First-principles data

Compound	Case	Functional	Result
gas-phase pre-insertion complex of TaBr$_5$ and SiF$_2$ leading to Ta(SiBrF$_2$)Br$_4$	singlet	ωB97X-D3(BJ)	d(Ta–Br) for the bond broken by the reaction 2.62 Å; Mayer bond order for the tantalum–bromine bond that undergoes cleavage in the reaction 0.70; d(Ta–Si) for the bond formed by the reaction 3.40 Å; Ta-Si MBO (bond formed on reaction) 0.03; d(Si–Br) for the bond formed by the reaction 2.62 Å; Si-Br MBO (bond formed on reaction) 0.51
transition state for the gas-phase ligand-exchange reaction TaBr$_5$ + Si$_2$H$_6$ → TaHBr$_4$ + SiH$_3$SiH$_2$Br	singlet path	ωB97X-D3(BJ)	d(Ta–Br) of the breaking bond 2.71 Å; Mayer bond order of the scissile tantalum–bromine bond 0.53; d(Si–H) of the breaking bond 1.80 Å; Mayer bond order of the scissile silicon–hydrogen bond 0.30; Ta···H separation in the nascent bond 1.80 Å; Mayer bond order of the incipient Ta···H bond 0.59